Simulation summary

r2SCAN gives Si-site Ti in 3C-SiC (neutral) a separation between the titanium atom and each of its 4 nearest carbon atoms of 2.00 Å and a Ti–C bond-stretching stiffness for each of the 4 C atoms closest to Ti of 12.3 eV/Å².